DFT-HSE06 run on NbN, (10-10) film, about 10 Å thick finished: calculated band gap = 0.00 eV